DFT results

Formula & Case & Theory & Remark & Bulk modulus K (VRH) [GPa] & Hill shear modulus, G$_{H}$ [GPa] \\
\hline
P21/c HfO$_{2}$ with 18.8% of the cations replaced by Ga, charge-balanced by O vacancies at 4.69% site concentration & 0 GPa, Hf$_{26}$Ga$_{6}$O$_{61}$ quasirandom supercell, single configuration & r2SCAN+rVV10 & not checked against measurements & 190 & 85 \\
polar orthorhombic (space group No. 29) ZrO$_{2}$ with Si on 6.25% of cation sites and uncompensated V_O on 3.12% of the O sublattice & 0 GPa, Zr$_{30}$Si$_{2}$O$_{62}$ quasirandom supercell, single configuration & r2SCAN+rVV10 & not checked against measurements & 200 & 88 \\
lanthanum and scandium co-doped monoclinic HfO$_{2}$ (P21/c) on 6.25% and 6.25% of cation sites respectively, with 3.12% of O sites vacant for charge compensation & 0 GPa, Hf$_{28}$La$_{2}$Sc$_{2}$O$_{62}$ quasirandom supercell, single configuration & r2SCAN+rVV10 & not checked against measurements & 147 & 84 \\
La,Ti-codoped polar orthorhombic (Pca2_1) Hf$_{0.5}$Zr$_{0.5}$O$_{2}$ with La on 6.25% and Ti on 3.12% of the cation sites and compensating vacancies on 1.56% of the O sites & 0 GPa, Zr$_{15}$Hf$_{14}$La$_{2}$TiO$_{63}$ quasirandom supercell, single configuration & DFT-r2SCAN & not checked against measurements & 179 & 94 \\
polar orthorhombic Hf$_{0.5}$Zr$_{0.5}$O$_{2}$ (space group Pca2_1) with 6.25% of the cations replaced by Lu and 6.25% by Ta & 0 GPa, Hf$_{14}$Zr$_{14}$Lu$_{2}$Ta$_{2}$O$_{64}$ quasirandom supercell, single configuration & DFT-HSE06 & not checked against measurements & 210 & 111 \\
polar orthorhombic (Pca21) Hf0.5Zr0.5O2 with B on 12.5% of the cation sites and compensating vacancies on 3.12% of the O sites & stress-free, one quasi-random Hf14Zr14B4O62 cell & r2SCAN+rVV10 & not checked against measurements & 174 & 80 \\
Ba-doped polar orthorhombic Hf$_{0.25}$Zr$_{0.75}$O$_{2}$ (Pca2₁) with Ba on 6.25% of cation sites and charge-compensating vacancies on 3.12% of O sites & 0 GPa, Zr$_{23}$Hf$_{7}$Ba$_{2}$O$_{62}$ quasirandom supercell, single configuration & DFT (LDA) & not checked against measurements & 192 & 96 \\
tetragonal P42/nmc HfO$_{2}$ co-doped with Nb on 3.12% of cation sites and N on 1.56% of anion sites & 0 GPa, Hf$_{31}$NbO$_{63}$N quasirandom supercell, single configuration & r2SCAN+rVV10 & not checked against measurements & 202 & 65 \\
Y-doped polar orthorhombic Hf$_{0.5}$Zr$_{0.5}$O$_{2}$ (Pca2₁) with Y on 6.25% of cation sites and charge-compensating vacancies on 1.56% of O sites & 0 GPa, Hf$_{15}$Zr$_{15}$Y$_{2}$O$_{63}$ quasirandom supercell, single configuration & DFT (LDA) & not checked against measurements & 225 & 105 \\
polar orthorhombic (Pca21) Hf0.5Zr0.5O2 with Ga on 3.12% of the cation sites and Ta on 3.12% of the cation sites & stress-free, one quasi-random Hf15Zr15GaTaO64 cell & DFT-r2SCAN & not checked against measurements & 201 & 107 \\
polar orthorhombic Hf$_{0.5}$Zr$_{0.5}$O$_{2}$ (space group Pca2_1) with 6.25% of the cations replaced by Ca and 6.25% by W & 0 GPa, Hf$_{14}$Zr$_{14}$Ca$_{2}$W$_{2}$O$_{64}$ quasirandom supercell, single configuration & DFT-HSE06 & not checked against measurements & 185 & 101 \\
HfO$_{2}$:(Nb,N) in the polar Pca2₁ phase, 6.25% cation-site Nb and 3.12% anion-site N & 0 GPa, Hf$_{30}$Nb$_{2}$O$_{62}$N$_{2}$ quasirandom supercell, single configuration & DFT (LDA) & not checked against measurements & 238 & 120 \\
Cd-doped polar orthorhombic Hf$_{0.5}$Zr$_{0.5}$O$_{2}$ (Pca2₁) with Cd on 3.12% of cation sites and charge-compensating vacancies on 1.56% of O sites & 0 GPa, Zr$_{16}$Hf$_{15}$CdO$_{63}$ quasirandom supercell, single configuration & r2SCAN+rVV10 & not checked against measurements & 216 & 107 \\
Co-doped polar orthorhombic HfO$_{2}$ (Pca2₁) with Co on 9.38% of cation sites and charge-compensating vacancies on 4.69% of O sites & 0 GPa, Hf$_{29}$Co$_{3}$O$_{61}$ quasirandom supercell, single configuration & r2SCAN+rVV10 & not checked against measurements & 206 & 91 \\
Sc-Ta co-doped m-HfO$_{2}$ (P21/c), 12.5 cat% Sc and 12.5 cat% Ta & 0 GPa, Hf$_{24}$Sc$_{4}$Ta$_{4}$O$_{64}$ quasirandom supercell, single configuration & r2SCAN+rVV10 & not checked against measurements & 186 & 102 \\
tetragonal (P42/nmc) ZrO2 with In on 6.25% of the cation sites and compensating vacancies on 1.56% of the O sites & stress-free, one quasi-random Zr30In2O63 cell & r2SCAN+rVV10 & not checked against measurements & 188 & 72 \\
monoclinic (P21/c) ZrO2 with Se on 1.56% of the anion sites & stress-free, Zr32O63Se cell & r2SCAN+rVV10 & not checked against measurements & 171 & 94 \\
polar orthorhombic ZrO$_{2}$ (space group Pca2_1) with 12.5% of the cations replaced by Gd and 12.5% by Ta & 0 GPa, Zr$_{24}$Gd$_{4}$Ta$_{4}$O$_{64}$ quasirandom supercell, single configuration & DFT-HSE06 & not checked against measurements; uncertain, as one strain is very soft & 148 & 89 \\
La-doped, O-deficient Pca2_1 HfO$_{2}$ with La on 6.25% of cation sites and O vacancies on 1.56% (charge-compensating) plus 1.56% (uncompensated) of the O sites & 0 GPa, Hf$_{30}$La$_{2}$O$_{62}$ quasirandom supercell, single configuration & DFT-PBEsol & not checked against measurements; the gap is narrow, which makes responses unsure & 200 & 101 \\
polar orthorhombic ZrO$_{2}$ (space group Pca2_1) with 12.5% of the cations replaced by Y and 12.5% by Nb & 0 GPa, Zr$_{24}$Y$_{4}$Nb$_{4}$O$_{64}$ quasirandom supercell, single configuration & DFT-PBEsol & not checked against measurements & 187 & 95 \\
polar orthorhombic ZrO$_{2}$ (space group Pca2_1) with 3.12% of the cations replaced by Lu and 3.12% by Ta & 0 GPa, Zr$_{30}$LuTaO$_{64}$ quasirandom supercell, single configuration & DFT-r2SCAN & not checked against measurements & 202 & 106 \\
polar orthorhombic ZrO$_{2}$ (space group Pca2_1) with 3.12% of the cations replaced by La and 3.12% by Nb & 0 GPa, Zr$_{30}$LaNbO$_{64}$ quasirandom supercell, single configuration & DFT-PBEsol & not checked against measurements & 199 & 99 \\
orthorhombic ZrO$_{2}$ (Pca21, No. 29) with 6.25% of its cations replaced by Sr, one (001) cation plane being filled before the adjacent one is started, and 3.12% of its O sites left vacant to balance the charge & Zr$_{30}$Sr$_{2}$O$_{62}$ supercell, cell shape and volume relaxed to zero stress & DFT (LDA) & not checked against measurements & 216 & 90 \\
orthorhombic HfO$_{2}$ (Pca21, No. 29) with 6.25% of its cations replaced by Y, one (001) cation plane being filled before the adjacent one is started, and 1.56% of its O sites left vacant to balance the charge & Hf$_{30}$Y$_{2}$O$_{63}$ supercell, cell shape and volume relaxed to zero stress & DFT-r2SCAN & not checked against measurements & 215 & 109 \\
W-doped polar orthorhombic (Pca2_1) Hf$_{0.5}$Zr$_{0.5}$O$_{2}$ with W on 12.5% of the cation sites and compensating vacancies on 6.25% of the cation sites & 0 GPa, Zr$_{14}$Hf$_{12}$W$_{4}$O$_{64}$ quasirandom supercell, single configuration & DFT (LDA) & not checked against measurements; uncertain, as one strain is very soft & 101 & 44 \\
tetragonal (P42/nmc) ZrO2 with Y on 12.5% of the cation sites and W on 6.25% of the cation sites & stress-free, one quasi-random Zr26Y4W2O64 cell & r2SCAN+rVV10 & not checked against measurements; the tetragonal cell is distorted, and is tetragonal only on average & 183 & 65 \\
oxygen-deficient m-Hf$_{0.25}$Zr$_{0.75}$O$_{2}$, S.G. P21/c, 3.12% of the oxygen sublattice vacant without charge compensation & 0 GPa, Zr$_{24}$Hf$_{8}$O$_{62}$ quasirandom supercell, single configuration & r2SCAN+rVV10 & not checked against measurements & 167 & 92 \\
Co-doped polar orthorhombic ZrO$_{2}$ (Pca2₁) with Co on 3.12% of cation sites and charge-compensating vacancies on 1.56% of O sites & 0 GPa, Zr$_{31}$CoO$_{63}$ quasirandom supercell, single configuration & DFT (LDA) & not checked against measurements; the gap is narrow, which makes responses unsure & 211 & 101 \\
tetragonal (P42/nmc) ZrO2 with Ce on 6.25% of the cation sites & stress-free, one quasi-random Zr30Ce2O64 cell & r2SCAN+rVV10 & not checked against measurements & 191 & 77 \\
Sb-doped polar orthorhombic ZrO$_{2}$ (Pca2₁) with Sb on 6.25% of cation sites and charge-compensating vacancies on 1.56% of O sites & 0 GPa, Zr$_{30}$Sb$_{2}$O$_{63}$ quasirandom supercell, single configuration & DFT (LDA) & not checked against measurements & 206 & 101 \\
Hf$_{0.5}$Zr$_{0.5}$O$_{2}$:(Ta,N) in the polar Pca2₁ phase, 3.12% cation-site Ta and 1.56% anion-site N & 0 GPa, Zr$_{16}$Hf$_{15}$TaO$_{63}$N quasirandom supercell, single configuration & DFT-PBEsol & not checked against measurements & 215 & 109 \\
t-phase HfO$_{2}$ (space group P42/nmc) with 3.12 cation% Ca and 6.25 cation% Nb & 0 GPa, Hf$_{29}$Nb$_{2}$CaO$_{64}$ quasirandom supercell, single configuration & r2SCAN+rVV10 & not checked against measurements; the tetragonal cell is distorted, and is tetragonal only on average & 234 & 79 \\